Computed values

Calculations on HfSe (P63/mmc, #194) with SOGGA11 yield an average DOS within approximately ±0.4 eV of the Fermi level of 0.345 states/eV per atom.
With r2SCAN+SOC, we obtain for PtScLi (P21/m, #11) an average DOS within approximately ±0.4 eV of the Fermi level of 0.510 states/eV per atom.